Simulation summary

Within rev-vdW-DF2, the band of the antisymmetric Si-H stretch of SiH2 bonded to Ge and Si (one mode per cell) at the reacting site before the step SiH2* → SiH* + H* (bridging neighbouring atoms of two dimers in one row (Si and Ge)) on otherwise unpassivated Si(001)-2×1 surface (in-plane cell area of 2.4 nm²) (remark: not checked against measurements) is found to have an IR intensity per cell with the field normal to the surface of 39 km/mol.